First-principles data

## PtCu4 [R-3m], +0.5% biaxial strain in the (0001) plane
SevenNet-l3i5 (machine-learned potential) results
E_strain: 0.645 meV/atom
average in-plane stress (tensile positive): 1.583 GPa

## tetragonal ordered Mg0.5Zn0.5O [P-4m2], strained +3% in shear between [100] and [001]
PET-OMAD-S (machine-learned potential) results
E_strain: 2.176 meV/atom
shearing stress: 1.951 GPa